First-principles data

Ir5Ni in P4/mmm, no. 123, (110) biaxial strain, ε = +1%
functional: BEEF-vdW
cell volume per atom: 14.2 Å³ per atom

ScInAl2N4 in C2/m, no. 12
functional: DFT-HSE06
minimum optical phonon frequency ω_min at the Γ point (imaginary modes negative): 171.8 cm^-1

ZrZn2Ga in P4/mmm, no. 123
functional: BEEF-vdW
remark: doubtful: it includes the strain energy of another functional's geometry
ΔHf: -0.41 eV atom⁻¹

Nb2MoSi6 in C222
functional: DFT (LDA)
density of states within about 0.2 eV of the Fermi energy: 0.340 states/eV per atom